Computed values

Crystal & Case & Theory & Remark & Mean H-O ICOHP (added H bonded to 1 O) [eV] & Mean H-O bond order ICOBI (added H bonded to 1 O) \\
\hline
initially bare amorphous HfO2, after adsorbing 0.8 HBr per nm² & 1.20 nm² cell & r2SCAN+rVV10 & from a provisional projection; one patch of a glass that a learned potential made & -9.26 & 0.79 \\
rearranged OH-terminated amorphous Al2O3 after adsorption of 7.2 HCl/nm² & 1.11 nm² cell & r2SCAN+rVV10 & a rebuilt layer, which a real surface needn't reach; from a provisional projection; one patch of a glass that a learned potential made & -8.77 & 0.71 \\
(101) surface of α-cristobalite SiO2 at an initial F coverage of 4.9 nm⁻² and an added HF coverage of 3.7 nm⁻² & 1.63 nm² cell & r2SCAN+rVV10 & a rebuilt layer, which a real surface needn't reach; from a provisional projection & -9.38 & 0.75 \\